Computed values

Q: What does SOGGA give for Na5AuBrCl3 [Cm]?
A: The Na5AuCl4–Na5AuBr4 mixing energy (C2/m endmembers as reference) is 1.974 meV/atom.

Task: estimate the SCAN result for Na5AuBr2Cl2 [C2/m] (remark: doubtful: it includes the strain energy of another functional's geometry).
Answer: Na5AuCl4–Na5AuBr4 mixing energy (C2/m endmembers as reference) 3.715 meV/atom